Calculated properties

When NaAlSi (space group No. 129) is calculated with r²SCAN+rVV10, the share of sunlight that a flat surface absorbs is 61 %, the plasmonic quality −ε1/ε2 at 633 nm is 0.00 and the reflectance at 633 nm is 38 %.

When NbRh<sub>2</sub>B<sub>2</sub> (space group No. 152) is calculated with a learned potential, which relaxed it where DFT didn't, the volume, as a learned potential alone relaxes it is 11.63 Å³ per atom, the formation energy, as a learned potential alone relaxes it is -0.304 eV per atom and the energy above rivals, as a learned potential alone relaxes it is 289 meV per atom.

When La<sub>2</sub>Ni<sub>2</sub>Sn (space group No. 71) is calculated with r²SCAN, harmonic, the lowest optical phonon at Γ (negative if imaginary) by r2SCAN is 87 cm⁻¹, the highest phonon at Γ without the LO shift by r2SCAN is 153 cm⁻¹, the lowest phonon among the waves that double the cell (negative if imaginary) by r2SCAN is 17 cm⁻¹, the most imaginary phonon (negative, or 0 if there is none) by r2SCAN is 0 cm⁻¹, the top of the phonon spectrum by r2SCAN is 164 cm⁻¹ and the mean phonon frequency by r2SCAN is 100 cm⁻¹.

We ran r²SCAN+rVV10 on Ca<sub>3</sub>CrN<sub>3</sub> (space group No. 176) and found that its energy of formation is -1.10 eV per atom.

We ran r2SCAN meta-GGA on NaCu<sub>4</sub>S<sub>4</sub> (space group No. 164) and found that its volume is 16.8 Å³ per atom.

When GeTe (germanium telluride) (space group No. 166) is calculated with HSE06 hybrid DFT, the calculated least direct gap is 0.15 eV.

We ran r2SCAN meta-GGA on NiSi<sub>4</sub>P<sub>3</sub> (space group No. 31) and found that its density is 3.06 g/cm³, its energy above competing phases is 51 meV/atom, its cohesive energy is 4.40 eV/atom and its states at Fermi level is 0.22 per eV per atom.

We ran r²SCAN+rVV10 on AcCdSnH (space group No. 156) and found that its hole mass in the heaviest direction is 0.47 mₑ, its holes' distance to the next band at their edge is 0.00 eV, its electrons' least distance to the next band, among the states near their edge is 1.43 eV, its holes' least distance to the next band, among the states near their edge is 0.00 eV, its mean mass of the heavier carrier is 0.23 mₑ and its contrast between the electrons' and the holes' directions is 2.4.

When Ni4P5S3 (space group R3) is calculated with r2SCAN meta-GGA, the net moment is 0.13 μB per atom.

When Cu<sub>6</sub>SnWSe<sub>8</sub> (space group No. 216) is calculated with r2SCAN meta-GGA, the static permittivity is 10.6.

We ran DFT (PBEsol) on LuCo<sub>2</sub>Si<sub>2</sub> (space group No. 139) and found that its volume is 13.7 Å³ per atom.

When CuZnSb (space group No. 216) is calculated with r2SCAN meta-GGA, the energy of formation is -0.03 eV per atom.

We ran HSE06 hybrid DFT on K<sub>2</sub>MgTiO<sub>4</sub> (space group No. 10) and found that its electronic permittivity is 3.56, its lowest optical vibration at Γ is -169 cm⁻¹ and its highest vibration at Γ, with the longitudinal shift is 716 cm⁻¹.

We ran HSE06 hybrid DFT on c-sodium tetraselenophosphate and found that its calculated band gap is 2.01 eV.

When HgBeF<sub>4</sub> (space group No. 88) is calculated with HSE06 hybrid DFT, the calculated least direct gap is 5.06 eV.

When CrB-type HfAl (space group Cmcm) is calculated with isotropic Eliashberg theory in PBEsol, the superconducting temperature by isotropic Eliashberg theory is 0.5 K.

We ran r2SCAN meta-GGA on CsZn4SnSb2 (space group P4/mmm) and found that its density is 5.78 g/cm³, its energy above competing phases is 40 meV/atom, its cohesive energy is 2.05 eV/atom and its states at Fermi level is 0.13 per eV per atom.

When PbI2 (space group Pca21) is calculated with r²SCAN+rVV10, the net moment is 0.00 μB per atom.

When Sr<sub>3</sub>Zn<sub>3</sub>As<sub>4</sub> (space group No. 220) is calculated with r²SCAN+rVV10 (remark: without LO-TO splitting), the top optical phonon is 208 cm⁻¹.

We ran r2SCAN meta-GGA on Tl<sub>4</sub>BS<sub>3</sub>Br (space group No. 8) and found that its net moment is 0.00 μB per atom.

When KNH<sub>2</sub> (potassium amide) (space group No. 11) is calculated with the Bethe-Salpeter equation (on r²SCAN's bands), the binding energy of the lowest singlet exciton by the Bethe-Salpeter equation is 0.977 eV, the height of the first bright exciton above the lowest singlet is 0.000 meV, the separation of the lowest singlet from the first that isn't dark is 0.000 meV, the total oscillator strength of the first bright exciton is 1.33 per nm³, the best-polarised oscillator strength of the first bright exciton is 4.0 per nm³ and the height of the lowest singlet exciton above the lowest triplet is 261.7 meV.

We ran r2SCAN meta-GGA on YMgNiAl<sub>3</sub> (space group No. 63) and found that its phonon-limited resistivity at 300 K along the best direction in r2SCAN is 7.50 μΩ cm, its ratio of the highest to the lowest resistivity by direction in r2SCAN is 3.58, its phonon-limited resistivity at 77 K by Ziman's formula is 1.63 μΩ cm, its rise of the phonon-limited resistivity with temperature at 300 K in r2SCAN is 0.382 % per K, its Drude lifetime of the electrons at 300 K in r2SCAN is 19.3 fs and its plasma energy in r2SCAN is 4.36 eV.

When InGaSe2 (space group R3m) (gap: HSE06, wavelength: 821, thickness: 500) is calculated with an independent-particle absorption spectrum (r²SCAN, shifted to HSE06's gap), the calculated height of the onset of absorption above the band gap is 0.19 eV and the spread of the onset of absorption between polarisations is 0.87 eV.

When Zr<sub>5</sub>RuSb<sub>2</sub> (space group No. 140) is calculated with r²SCAN+rVV10, from the Fermi surface, the mean plasma frequency is 2.46 eV.

When A15 Nb<sub>3</sub>Sb is calculated with r²SCAN, from the optical spectrum, the plasma energy of the free electrons is 2.43 eV.

We ran DFT-LDA on NaHfSe<sub>2</sub> (space group No. 164) and found that its energy of formation is -1.29 eV per atom.

When CsNbCl<sub>6</sub> (cesium hexachloroniobate(V)) (space group No. 148) (temperature: 300, bands: hse06, carriers: holes, doping: 19) is calculated with strained cells' levels (r²SCAN, without spin-orbit coupling), the holes' deformation potential is 0.4 eV.

We ran r2SCAN meta-GGA on Pb<sub>3</sub>SnSiSe<sub>7</sub> (space group No. 173) and found that its net moment is 0.00 μB per atom.

When Rb<sub>2</sub>PdP<sub>2</sub> (space group No. 63) is calculated with r2SCAN meta-GGA, the electronic permittivity by r2SCAN is 6.44.

When Cs<sub>2</sub>SiAs<sub>2</sub> (space group No. 72) is calculated with r²SCAN+rVV10, the field gradient Vzz at As is -16.29 10²¹ V/m², the asymmetry η of the gradient at As is 0.97, the quadrupole resonance frequency of ⁷⁵As is 70.24 MHz and the quadrupole coupling of ⁷⁵As is 122.5 MHz.

We ran r²SCAN+rVV10 on PbICl (space group P-62m) and found that its energy of formation is -1.08 eV per atom.

When WReAl (space group No. 129) is calculated with r2SCAN meta-GGA, the volume is 14.9 Å³ per atom.